First-principles data

Within r²SCAN, a neutral Te vacancy defect (VTe) (site 2 of 4) in ordered Cd0.8Zn0.2Se0.2Te0.8 (Cm) (30-atom cell, μi = μi(pure element)) is found to have a formation energy of 2.84 eV.

Within r²SCAN+D3(BJ), Pt3SnS2Se6 (Pm) is found to have an E_f of -0.46 eV per atom.